Zr₈O₃N in P2/m, #10, (021) facet / r2SCAN / surface energy σ 1.90 J m-2
In₇Ca in Fm3̄m, #225 / r2SCAN / magnetic moment per atom 0.00 Bohr magnetons per atom
zinc-blende GaP in F4̄3m, #216 / r2SCAN / a-axis lattice thermal conductivity at 300 K (r2SCAN, phonon BTE) 101.94 W/m·K / κ_lat,b (300 K, BTE, r2SCAN) 101.94 W/m·K / c-axis phonon thermal conductivity κph at T = 300 K (Boltzmann transport equation, r²SCAN meta-GGA) 101.94 W/m·K / mean free path above which phonons carry half of the heat at 300 K (Boltzmann transport, r²SCAN) 726.3 nm / direction-averaged phonon thermal conductivity of the isotopically pure crystal at 300 K from the Boltzmann transport equation with r2SCAN 112.81 W/m·K / τ_4ph⁻¹/τ_tot⁻¹ for heat-carrying modes (r2SCAN-BTE, T = 300 K) 14.9 % [observed: thermal conductivity 75 W/(m K) (300 K), thermal conductivity 110 W/(m K) (300 K)]
ZnAu₃ (R2) / r2SCAN / signed spin polarisation of the current (majority +, minority −) 0.00 % / min. plasma freq. over all directions 4.86 eV / free-carrier plasma frequency along the direction where it is highest 5.18 eV / ρ0λ 18.6 10⁻¹⁶ Ω m² / ρλ along the best axis 17.3 10⁻¹⁶ Ω m² / ρλ along the worst axis 21.2 10⁻¹⁶ Ω m²
Sn₂Ca₅ in Cccm, #66 / r2SCAN / incompressibility 31 GPa
Ga₂Se₂S in Imm2, #44 / HSE06 / computed minimum direct band gap 2.28 eV
Zn₂Ba₂As₃ in C2/m, #12, gap: own, wavelength: 193, period: 100, width: 30, height: 150 / r²SCAN, with independent particles / index of refraction of the film at 193 nm 1.27 / film k at 193 nm 2.00
Sc5Pb3 in P63/mcm, (10-12) surface / r2SCAN / surface energy σ 1.04 J m-2